HSE06 gives the Si_Zr substitution in the TiN(001)/amorphous ZrO2/TiN(001) sandwich containing 5.2 extra O per nm² (2.5 angstrom from the electrode's outer atomic plane at interface no. 1, bonding partners 1 N and 6 O, 8.6×10¹³ per square centimetre) (remark: one site in one model; includes a wider rearrangement of the stack; only its sign was checked against measurements) a Δφ_bn (positive if EWF rises) of -0.02 eV.
r2SCAN gives interstitial F atom in a stack of amorphous HfO2 and amorphous SiO2 contacted on both sides by TiN(001) electrodes, with 1.7 additional O atoms per square nanometre (2.0 Å from the electrode's outer plane at interface 2 (with the amorphous SiO2), 8.6×10¹³ per cm²) (remark: one site in one model; only its sign was checked against measurements) a Δφ_bn (positive if EWF rises) of 0.11 eV.